r²SCAN+rVV10 predicts that KLiF2 in P4/nmm has a volume of 12.9 Å^3/atom.

HSE06 gives indium vanadate-I a formation energy of -2.11 eV atom⁻¹.